cubic Mg2PtPd in Fm-3m, +0.5% [111] uniaxial strain | DFT (r2SCAN) | unit cell dimension a 6.290 angstrom | mass density 9.346 g/cm^3 | mean NN distance 2.720 angstrom | shortest bond length from Pt to its first coordination sphere 2.720 angstrom | longest center-to-vertex distance in the Pt coordination polyhedron 2.734 angstrom | mean strain normal to the load axis -0.120 %
trigonal In2AlAsSb2 in P3m1, biaxially strained by +3% in the (0001) plane | DFT (PBEsol) | total energy per atom referenced to zero strain 16.58 meV atom⁻¹ | direction-averaged in-plane stress σip (positive for tension) 2.761 GPa
tetragonal KSnO3 in P4mm, +5.4% [100]/[001] shear strain | PET-MAD-S 1.6 (machine-learned potential) | total energy per atom referenced to zero strain 3.826 meV atom⁻¹ | shear stress τ 1.398 GPa
LiGaS2 in R-3m | DFT (PBEsol) | compression modulus 62 GPa
tetragonal BaCaW2O8 in I-4, cell parameters taken from BaSrW2O8 | DFT (PBEsol) (remark: doubtful) | electron effective mass m* 1.99 m0
Fe4InAlB4 in Cmmm | LAK (remark: not the ground state) | calculated energy gap 0.00 eV
orthorhombic DyLaNi2C4 in Amm2, biaxially strained by +2.4% in the (001) plane | DFT (PBEsol) | density of electronic states g(E) within roughly 0.2 eV on either side of the Fermi level 0.979 states/eV per atom | spin polarisation near the Fermi level -70.12 % | largest local spin magnetic moment μ_spin 4.690 μ_B | total energy per atom referenced to zero strain 11.43 meV atom⁻¹ | direction-averaged in-plane stress σip (positive for tension) 5.851 GPa
rhombohedral Sc3In2N5 in R-3m | DFT (PBEsol) | unit cell dimension a 3.234 angstrom | cell length c 38.91 angstrom | mass density 6.143 g/cm^3 | mean NN distance 2.255 angstrom
rhombohedral Bi2RuFeO6 in R3, biaxially strained by -2% in the (11-20) plane | DFT (PBEsol) | mean atomic volume 11.9 Å³ per atom
tetragonal Pb2ZrTiO6 in P4mm | MACE-MPA-0 (machine-learned potential) | E_f -2.51 eV per atom
rhombohedral K2LiCr3F12 in R-3m | DFT (r2SCAN) | total magnetic moment per atom 0.50 μB/atom
tetragonal NiRh4Al5 in P4/m | PET-OMat-S (machine-learned potential) | compression modulus 180 GPa
rhombohedral PdNi in R-3m | DFT (PBEsol) | density of electronic states g(E) within roughly 0.2 eV on either side of the Fermi level 1.598 states/eV per atom | average Fermi velocity 2.932 10⁵ m/s | spin polarisation near the Fermi level -76.60 % | largest local spin magnetic moment μ_spin 0.797 μ_B
C14 Laves phase ZrRe2 | PET-MAD-S 1.6 (machine-learned potential) | mean atomic volume 17.5 Å³ per atom
TlI, 2D sheet, +1.5% equibiaxial in-plane strain | DFT (PBE) | ionization energy 5.45 eV
tetragonal BaAl2ZrO6 in P4/mmm, under 2.5 GPa pressure | MACE-MPA-0 (machine-learned potential) | mean atomic volume 10.7 Å³ per atom
γ′-Fe3PdN | MACE-MPA-0 (machine-learned potential) | arithmetic mean of the Voigt and Reuss shear moduli 70.67 GPa | Young's modulus (Voigt–Reuss–Hill average) 182.1 GPa | second-order elastic constant C11 232.0 GPa | second-order elastic constant C12 99.02 GPa | second-order elastic constant C44 73.60 GPa | ν (Hill average) 0.288
tetragonal In3Sn in I4/mmm | DFT (r2SCAN) | mean atomic volume 26.7 Å³ per atom
In2AlP3 in P3m1 | GFN1-xTB (tight binding) | mean atomic volume 24.7 Å³ per atom
trigonal Pb2ZnSe3 in P-3m1 | DFT (LDA) | E_f -0.44 eV per atom
Zr2PtS3Se3, 2D sheet | rVV10 | ionization energy 5.70 eV
rhombohedral CaSn4O8 in R-3m | CHGNet 0.3.0 (machine-learned potential) | mean atomic volume 16.7 Å³ per atom
rhombohedral Si2GeSn in R3m, biaxially strained by -3% in the (10-10) plane | DFT (PBE) | cell length c 19.73 angstrom | mass density 4.320 g/cm^3 | mean NN distance 2.435 angstrom | shortest bond length from Ge to its first coordination sphere 2.375 angstrom | longest center-to-vertex distance in the Ge coordination polyhedron 2.567 angstrom | lattice strain perpendicular to the (10-10) planes 1.865 %
trigonal IrCu2 in P-3m1, biaxially strained by -1.5% in the (0001) plane | CHGNet 0.3.0 (machine-learned potential) | total energy per atom referenced to zero strain 7.212 meV atom⁻¹ | direction-averaged in-plane stress σip (positive for tension) -6.628 GPa